First-principles data

PBEsol on HSE06 geometries run on hexagonal gallium nitride, nearest-neighbor V_N–Mg_Ga pair, charge +1, spin 1/2, about Cs symmetry, nucleus: Ga with 4 N at 1.93 to 2.00 Å, 5.29 Å from the atom with the most spin, mean of 2 alike (remark: this charge is never the stable one) finished: quadrupole coupling eQVzz/h of ⁶⁹Ga = 16.1 MHz, net spin on the atom (in its Voronoi cell) = 0.004 electrons
one-shot HSE06 on r²SCAN+rVV10 orbitals and geometries run on isolated slab of 5 cation layers cut parallel to the (010) plane of β-Ga2O3 (space group C2/m), indexed on a 12.2 × 3.0 × 5.8 Å cell, bare (remark: not checked against measurements; it may have no barrier to the lower form; only metastable) finished: surface energy (mean of both faces) = 1.56 J/m2, energy relative to the bulk β (C2/m) phase = 672.1 meV per cation
RPBE//rev-vdW-DF2 run on CH3Cl* → CH3* + Cl* on the Ni/Si-terminated NiSi(010) surface (lattice parameters b < a < c) finished: energy of the transition state relative to the gas-phase reactant = 0.84 eV
HSE06 hybrid DFT run on quartz (silica) (space group No. 154), nearest-neighbor As_Si–As_Si pair, charge +1, spin 1/2, about C1 symmetry, nucleus: As with 4 O at 1.71 to 2.00 Å, part of the defect and with the most spin (remark: this charge is never the stable one) finished: quadrupole coupling eQVzz/h of ⁷⁵As = -100 MHz, field-gradient asymmetry η = 0.17, net spin on the atom (in its Voronoi cell) = 0.378 electrons, net s spin on the atom (in its PAW sphere) = 0.177 electrons, net p spin on the atom (in its PAW sphere) = 0.095 electrons, net d spin on the atom (in its PAW sphere) = 0.008 electrons
r2SCAN meta-GGA run on low-density amorphous InGaZnO4 (4.75 g/cm³), O atom (neighbours Ga at 1.84 Å (which has 3 O), Ga at 1.87 Å (4 O), In at 2.34 Å (5 O); 2.59 Å from the defect) at an O vacancy holding two H (charge 0; as two H on metals; the missing O was bonded to 2 In, 1 Ga and 1 Zn; nearest metals In at 2.0 Å, Ga at 2.3 Å, In at 2.5 Å, Zn at 2.5 Å and Zn at 3.4 Å) (remark: such values missed their lab check; a learned potential made the glass) finished: quadrupole coupling C_Q of ¹⁷O = 5.23 MHz, field-gradient asymmetry η = 0.40
scalar-relativistic r²SCAN run on isolated neutral S–Rh atom pair, lowest electronic state found, spin-unrestricted finished: expectation value of S² (1.2 Å apart) = 3.76, expectation value of S² (1.3 Å apart) = 3.76, expectation value of S² (1.4 Å apart) = 3.76, expectation value of S² (1.5 Å apart) = 3.76, expectation value of S² (1.6 Å apart) = 3.76, expectation value of S² (1.8 Å apart) = 3.76
HSE06-D3//r²SCAN+rVV10 run on Br2 adsorbed on the fluorinated α-Al2O3(0001) surface with a bridging F density of 15.3 nm⁻², coverage 0.73 per nm², intact (remark: not checked against measurements) finished: adsorption energy (negative if bound) = -0.30 eV
scalar-relativistic CCSD(T) run on isolated neutral S–Cu atom pair, lowest electronic state found, head-on collision, by centre-of-mass energy (remark: not checked against measurements) finished: distance of closest approach (at 1000 eV) = 0.4805 Å